DFT results

| compound | symmetry | method | result |
|---|---|---|---|
| Sc7TiP8 | Fm-3m | r2SCAN meta-GGA | volume 18.3 Å³/atom |
| Zn2Mn3O8 | P63mc | HSE06 hybrid DFT | calculated band gap 2.98 eV |